First-principles data

At the hybrid DFT (HSE06) level, In2GaAl2Sb5 (Imm2) shows a calculated bandgap of 0.99 eV.
According to DFT (r2SCAN), Ti2Sn (P63/mmc) (+3% biaxial strain in the (0001) plane) has a calculated bandgap of 0.00 eV.
At the mBEEF level, Pd2Ag2Al (I4/mmm) (+4.5% shear strain between [100] and [001]) shows a calculated bandgap of 0.00 eV.
According to DD-RSH-CAM, wolframite-type ZnWO$_{4}$ (ε_[010] = -2%, uniaxial) has a calculated bandgap of 5.73 eV.
According to hybrid DFT (HSE06), beta-cristobalite-type GeO$_{2}$ (I$\bar{4}$2d, #122) has a calculated bandgap of 5.86 eV. As measured, GeO2 (amorphous) has an optical gap of 5.6 eV (absorption edge, fused glass).
At the hybrid DFT (HSE06) level, Ga3P2As (P3m1) shows a calculated bandgap of 2.09 eV.
At the HSE12s level, orthorhombic SiS$_{2}$ (Ibam, #72) shows a calculated bandgap of 3.86 eV.
At the sX-LDA level, HfPdAgAl (F-43m) shows a calculated bandgap of 0.00 eV.
According to DFT (r2SCAN), RuIn$_{3}$ (P4$_{2}$/mnm, #136) has a calculated bandgap of 0.38 eV.
At the DD-RSH-CAM level, monoclinic Y$_{2}$O$_{3}$ (under +1.12% shear between [100] and [010]) shows a calculated bandgap of 7.04 eV. In the lab, unstrained Y2O3 (Ia-3) shows a band gap of 5.5 eV.
According to SCAN, ZrMn2 (I4/mmm) (on the lattice of VMn2) has a calculated bandgap of 0.00 eV.
According to AM05, YGaCu$_{2}$Te$_{4}$ (P2/m, #10) has a calculated bandgap of 0.00 eV.